Task: estimate the LAK with a full core hole on r2SCAN geometries result for an O atom (neighbours Ga at 1.86 Å (which has 5 O), Zn at 1.96 Å (5 O), Zn at 1.97 Å (4 O), Ga at 2.14 Å (5 O)) in amorphous Ga-Zn oxide (Ga:Zn = 5:1) (defect-free, quenched sample 1, 1 eV broadening, energy scale calibrated to ZnO's measured peak) (remark: not checked against measurements; a learned potential made the glass).
Answer: X-ray absorption cross-section σ at O K-edge peak 1 of 3 1.16 Mb, O K-edge absorption cross section at the 2nd of 3 peaks 0.86 Mb and O K-edge XANES peak cross-section (peak 3 of 3) 0.73 Mb

Task: estimate the harmonic transition-state theory on rev-vdW-DF2 result for the reaction Ir(EtCp)(chd)* → Ir(cyclo[CH2CHCHCHCHCH])(EtCp)* + H* on Ir(100) (chd: 1,3-cyclohexadiene) (remark: this method missed its lab check on barriers; an adsorbed state has a lower form, perhaps behind a barrier).
Answer: log10(kf/s⁻¹) at 200 °C 6.3, log10(kf/s⁻¹) at 300 °C 7.4 and log10(kf/s⁻¹) at 400 °C 8.2

Q: What does PBEsol on r2SCAN+rVV10 geometries give for an isolated slab with 6 metal-atom layers built from bulk non-polar Pbcn HfO₂ in the (010) orientation (reference cell for hkl: 4.9 × 5.7 × 5.2 Å, adsorbate loading per face: 2 H₂O per 25 Å²) (remark: not checked against measurements)?
A: The energy of the parent bulk crystal relative to the bulk monoclinic (P21/c) phase is 133.1 meV per cation.

Q: What does DD-PBE0 on HSE06 geometries give for a Ca_Y center in cubic yttrium oxide (charge 0, spin 1/2, on the Y site with 6 O at a mean 2.28 Å, about C1 symmetry, nucleus: Y with 6 O at 2.17 to 2.53 Å, 2.53 Å from the atom with the most spin) (remark: a lower, rearranged state exists; the isotropic part lacks core polarization)?
A: The isotropic hyperfine constant a of yttrium-89 is 8.08 MHz and the axial component b of the ⁸⁹Y hyperfine tensor (where A∥ = a + 2b) is -2.04 MHz.

Task: estimate the r2SCAN with semicore states result for an In atom (bonded to 6 O at 2.08 to 2.34 Å) in In-Zn-O in the amorphous phase (In:Zn at. ratio 2:1) (quenched structure 5, no defects) (remark: such values missed their lab check, which had only other elements; a learned potential made the glass).
Answer: C_Q(¹¹⁵In) 267 MHz

Task: estimate the GGA-PBEsol result for a lone Pt ad-atom on Hf(0001) (remark: the same calculation in r2SCAN+rVV10 missed its lab check on metal adatoms).
Answer: Ead, free-atom reference (negative for exothermic adsorption) -8.090 eV

Q: What does r2SCAN on HSE06 geometries give for a nearest-neighbor As_N–As_N pair in gallium nitride (charge +1, spin 1/2, about Cs symmetry, nucleus: Ga with 3 N at 1.92 to 1.93 Å and 1 As at 2.28 Å, 2.28 Å from the atom with the most spin, mean of 2 alike)?
A: The ⁶⁹Ga quadrupolar coupling constant CQ is 12.1 MHz and the net unpaired spin inside the atomic Voronoi polyhedron is 0.001 electrons.

Task: estimate the r2SCAN on HSE06 geometries result for Sn on C's site next to a vacancy of C in C (Fd-3m) (charge 0, spin 1, about D3d symmetry, nucleus: C with 4 C at 1.51 to 1.56 Å, 1.51 Å from the atom with the most spin, mean of 12 alike).
Answer: net unpaired spin inside the atomic Voronoi polyhedron 0.004 electrons